Formula	Space group	Method	Remark	Incompressibility [GPa]
tetragonal Ge2CO2	I-4m2, #119	SevenNet-l3i5+D3(BJ) (machine-learned potential)	doubtful: it relaxed to a cell whose proportions differ from the given one's by over 8%	38
hexagonal AgNi	P-6m2, #187	MACE-MPA-0 (machine-learned potential)	-	120